Simulation summary

With r²SCAN, we obtain for the (105) surface of LaCo2Ge2 [I4/mmm] a surface energy per unit area of 1.23 J m-2.
With r²SCAN, we obtain for V4C3 (010) [Cmmm] a surface energy per unit area of 2.23 J m-2.